formula	case	theory	remark	result
SiCl4 on the bare iridium (111) surface	adsorbed without dissociation, 0.98/nm²	r²SCAN+rVV10	at best metastable, as a reacted form is lower in r2SCAN+rVV10	E_def(surface) 0.19 eV; adsorbate deformation energy 3.92 eV; E_int between the deformed adsorbate and surface -5.18 eV; Ec^nl contribution to E_ads -0.73 eV; change in zero-point vibrational energy on adsorption -0.02 eV; highest adsorbate harmonic frequency 549 1/cm
gas-phase dissociative electron attachment e⁻ + i-C3F7I → CF3CFICF2⁻ (as loosely held pieces) + F	parent molecule: heptafluoro-2-iodopropane	PBE0-D3(BJ)//ωB97X-D3(BJ)	not checked against measurements	0 K thermochemical threshold energy 1.56 eV